Calculated properties

methylated amorphous SiO2 (a model of SiOCH), with 2.8 Si-CH3 and 1.4 OH per nm², reaction O-[C3H9Si]* + Si(OH)(OtBu)3 → O-Si(OtBu)3* + [C3H9Si]OH (Si(OH)(OtBu)3 = tris(tert-butoxy)(hydroxy)silane) at a full inhibitor layer of (dimethylamino)trimethylsilane (bound by SiMe3(NMe2) + H* → SiC3H9* + C2H7N; 0.7 per nm²), 1.45 nm² cell, gas at 10 Pa | transition-state theory on HSE06-D3(BJ)//r2SCAN+rVV10 (remark: not checked against measurements; a higher saddle may lie on the way; from a constrained structure, not a true saddle; one patch of a glass that a learned potential made; the slab may have a lower form; with estimated vibrations) | log10 of the net rate per site in s⁻¹ at 150 °C, ignoring competing reactions -33.2 | log10 of the net rate per site in s⁻¹ at 250 °C, ignoring competing reactions -27.6 | log10 of the net rate per site in s⁻¹ at 350 °C, ignoring competing reactions -23.7
TiN (100), bare, reaction [CH3O3S]* + MoCl5 → Cl* + [CH3O3S]MoCl4* at a full inhibitor layer of methanesulfonic acid (bound by MeSO3H → CH3SO3* + ½ H2; 5.6 per nm²), less one molecule per cell,, simulation cell cross-section 1.78 nm² | rev-vdW-DF2//r2SCAN+rVV10 (remark: not checked against measurements; from a constrained structure, not a true saddle) | ΔE_TS (vs. separated reactants) 2.92 eV
amorphous HfO2 with 6.7 OH per nm², reaction SiCl4 → SiCl3* + Cl*, 1.19 nm² cell | r2SCAN+rVV10 (remark: one patch of a glass that a learned potential made) | Si-O distance of the bond formed in the reaction, in the product geometry 1.72 Å | Cl-Hf distance of the bond formed in the reaction, in the product geometry 2.80 Å
TiC (100), bare, reaction HfCp(NMe2)3 → C11H22HfN3* + H* (by C-H scission; HfCp(NMe2)3 = (cyclopentadienyl)tris(dimethylamido)hafnium), simulation cell cross-section 1.21 nm² | r2SCAN+rVV10 (remark: not checked against measurements) | energy of the adsorbed products relative to the separated reactants -1.21 eV
Cu (111), bare, H2O adsorbed on a full inhibitor layer of benzenethiol (bound by PhSH → C6H5S* + ½ H2; 5.4 per nm²), simulation cell cross-section 1.48 nm² | r2SCAN+rVV10 (remark: includes a rearrangement of the surface) | dipole moment change per cell upon adsorption (positive end outward = positive) 0.04 e Å | work function change ΔΦ on adsorption -0.06 eV | ΔZPE for adsorption 0.10 eV | harmonic-limit adsorption entropy at 250 °C, 1 bar -150 J/(mol K)
amorphous RuO2 film on Ru(0001) bearing 3.8 OH/nm² (model of the native oxide on Ru), reaction [C4H10O3P]H* + Ru(EtCp)2 → [C4H10O3P]Ru(EtCp)* + EtCpH (Ru(EtCp)2 = bis(ethylcyclopentadienyl)ruthenium) at a full inhibitor layer of butylphosphonic acid (bound by BuPO3H2 + OH* → PC4H10O3* + H2O; 3.8 per nm²), simulation cell cross-section 1.57 nm² | rev-vdW-DF2//r2SCAN+rVV10 (remark: not checked against measurements; a spectator ligand has slipped on or left its metal; from a constrained structure, not a true saddle; its electronic state is in doubt; one patch of a glass that a learned potential made) | ΔE_TS (vs. separated reactants) 2.33 eV | activation barrier from the adsorbed state 3.08 eV
W (110), bare, reaction [C4H9S]* + Ru(EtCp)2 → EtCp* + [C4H9S]Ru(EtCp) (Ru(EtCp)2 = bis(ethylcyclopentadienyl)ruthenium) at a full inhibitor layer of butanethiol (bound by BuSH → C4H9S* + ½ H2; 6.1 per nm²), 1.48 nm² supercell, gas pressure 10 Pa | transition-state theory on rev-vdW-DF2//r2SCAN+rVV10 (remark: not checked against measurements; an inhibitor lifts off the surface, over an unknown barrier; from a constrained structure, not a true saddle; its electronic state is in doubt; with estimated vibrations) | log10 k_fwd (k_fwd in s⁻¹, adsorbed reactant) at 250 °C -65.3
a-WO3 surface (4.1 OH nm⁻²) representing the native oxide of tungsten, reaction C4H10O3P* + H2O → BuPO3H2 + OH* at a full inhibitor layer of butylphosphonic acid (bound by BuPO3H2 + OH* → PC4H10O3* + H2O; 1.4 per nm²), 1.46 nm² supercell, gas pressure 10 Pa | transition-state theory on r2SCAN+rVV10 (remark: this method missed its lab check on layers' densities and losses; an approximate top, which may be no true saddle; an unconfirmed saddle; one patch of a glass that a learned potential made; with estimated vibrations) | log10 of the net rate per site in s⁻¹ at 150 °C, ignoring competing reactions -13.4 | log10 of the net rate per site in s⁻¹ at 250 °C, ignoring competing reactions -10.2 | log10 of the net rate per site in s⁻¹ at 350 °C, ignoring competing reactions -8.0 | log10 of the net rate per site in s⁻¹ at 450 °C, ignoring competing reactions -6.4
Mo (110), bare, reaction [C6H12BO2]* + MoO2Cl2 → Cl* + [C6H12BO2]MoO2Cl* at a full inhibitor layer of pinacolborane (bound by HBpin → BC6H12O2* + ½ H2; 2.6 per nm²), simulation cell cross-section 1.54 nm² | optB88-vdW//r2SCAN+rVV10 (remark: not checked against measurements; the top may be a constrained point on the way into the layer) | ΔE_TS (vs. separated reactants) 0.24 eV
Ru (0001), bare, reaction Ru(tmm)(CO)3 → Ru(tmm)(CO)2* + CO* (Ru(tmm)(CO)3 = tricarbonyl(trimethylenemethane)ruthenium) at a full inhibitor layer of diethyl disulfide (bound by Et2S2 → 2 C2H5S*; 2.5 per nm²), 1.57 nm² supercell, gas pressure 10 Pa | transition-state theory on optB88-vdW//r2SCAN+rVV10 (remark: not checked against measurements; from a constrained structure, not a true saddle; the inhibitors move aside, over an unknown barrier; the product can fall back, so it assumes a further step that takes 1 s; the top may be a constrained point on the way into the layer; with estimated vibrations) | log10 of the net rate per site in s⁻¹ at 150 °C, ignoring competing reactions -7.3 | log10 of the net rate per site in s⁻¹ at 250 °C, ignoring competing reactions -6.2 | log10 of the net rate per site in s⁻¹ at 350 °C, ignoring competing reactions -6.2
Si(110) covered by a monolayer of hydrogen (one atom bound to each uppermost Si), reaction MoCl5 → MoCl5* (in which the surface's Si-Si bond parts), simulation cell cross-section 1.25 nm² | rev-vdW-DF2//r2SCAN+rVV10 (remark: r2SCAN+rVV10 missed its lab check on barriers) | activation barrier from the adsorbed state 0.66 eV | ΔE_TS (vs. separated reactants) 0.18 eV
amorphous Si3N4 with 4.3 NH2 and 4.3 NH per 100 Å² of surface, Mo(CO)6 adsorbed on a full inhibitor layer of octylphosphonic acid (bound by OctPO3H2 + NH2* → PC8H18O3* + NH3; 4.3 per nm²), less one molecule per cell,, 1.16 nm² supercell, gas pressure 10 Pa | transition-state theory on optB88-vdW//r2SCAN+rVV10 (remark: not checked against measurements; one patch of a glass that a learned potential made; the reference layer relaxed to a lower form; the slab has a lower form; with estimated vibrations) | lg θ_eq for molecular adsorption at 250 °C, with no reactions considered -7.0
Cu2O(100) with 5.6 bridging OH per nm² (a model of copper's native oxide), carrying the product of CoCp(CO)2 → C7H4CoO2* + H* (by C-H scission), reaction Co(CO)2(C5H4)* + H2 → Co(CO)(C5H4)(H2)* + CO (with the co-reactant's H-H bond parted), simulation cell cross-section 1.43 nm² | r2SCAN+rVV10 (remark: not checked against measurements; a higher saddle may lie on the way; a spin crossing wasn't calculated; an approximate top, which may be no true saddle; its electronic state is in doubt; the precursor's own reaction is doubtful) | activation barrier from the adsorbed state 1.75 eV | ΔE_TS (vs. separated reactants) 1.65 eV
Ir (111), bare, tricarbonyl(trimethylenemethane)ruthenium adsorbed on a full inhibitor layer of (dimethylamino)trimethylsilane (bound by SiMe3(NMe2) → SiC5H14N* + ½ H2; 1.9 per nm²), less one molecule per cell,, simulation cell cross-section 1.59 nm² | transition-state theory on rev-vdW-DF2//r2SCAN+rVV10 (remark: not checked against measurements; with estimated vibrations) | Arrhenius activation energy for molecular desorption (250 °C) 0.97 eV | lg(k_des/s⁻¹), molecular desorption, T = 150 °C 7.3 | lg(k_des/s⁻¹), molecular desorption, T = 250 °C 9.5 | lg(k_des/s⁻¹), molecular desorption, T = 350 °C 11.0
hydroxylated monoclinic ZrO2(-111), with 4.5 bridging OH per nm², carrying the product of Ru(C6H6)(chd) → Ru(C6H6)* + chd, reaction Ru(C6H6)* + H2 → Ru(H2)* + C6H6 (with the co-reactant's H-H bond parted), simulation cell cross-section 1.33 nm² | r2SCAN+rVV10 (remark: not checked against measurements) | overall energy change of reaction from isolated reactants to isolated products 1.43 eV
amorphous Al2O3 with 7.2×10¹⁴ OH/cm², MoO2Cl2 adsorbed on a full inhibitor layer of (dimethylamino)dimethyl(octyl)silane (bound by SiMe2(nOct)(NMe2) + H* → SiC10H23* + C2H7N; 2.7 per nm²), less one molecule per cell,, simulation cell cross-section 1.11 nm² | transition-state theory on HSE06-D3(BJ)//r2SCAN+rVV10 (remark: not checked against measurements; it binds more strongly between the inhibitors; one patch of a glass that a learned potential made; rates may be too high at low temperature; the slab has a lower form; with estimated vibrations) | lg(k_des/s⁻¹), molecular desorption, T = 250 °C 11.6 | lg(k_des/s⁻¹), molecular desorption, T = 400 °C 12.7
Co (0001), bare, reaction MoO2Cl2 → MoOCl2* + O* at a full inhibitor layer of butylphosphonic acid (bound by BuPO3H2 → PC4H10O3* + ½ H2; 5.4 per nm²), less one molecule per cell,, simulation cell cross-section 1.47 nm² | optB88-vdW//r2SCAN+rVV10 (remark: not checked against measurements; from a constrained structure, not a true saddle; the inhibitors move aside, over an unknown barrier; the top may be a constrained point on the way into the layer) | ΔE_TS (vs. separated reactants) 0.09 eV | change in transition-state energy on inhibition, inhibited minus uninhibited, most favourable site on each surface 1.59 eV